DFT results

Crystal  Space group  System  Functional  A_iso(¹³C) [MHz]  Dipolar ¹³C hyperfine coupling constant T (A∥ = a_iso + 2T) [MHz]  Integrated spin magnetization in the atom's Voronoi volume [electrons]
4H-SiC  P63mc  Mg on Si's site next to Si on C's site, 4H polytype, charge -1, spin 1/2, on the quasi-cubic site of C and the quasi-cubic site of Si, about C3v symmetry, nucleus: C with 3 Si at 1.81 to 1.84 Å and 1 Mg at 2.03 Å, 3.17 Å from the atom with the most spin, mean of 3 alike  PBEsol on HSE06 geometries  19.7  6.06  0.065
cubic diamond (C)  -  pair made of Ge at a substitutional site and O at a substitutional site, charge -1, spin 1/2, about C1 symmetry, nucleus: C with 1 O at 1.31 Å and 3 C at 1.50 to 1.53 Å, 3.03 Å from the atom with the most spin  PBEsol on HSE06 geometries  23.2  4.06  0.028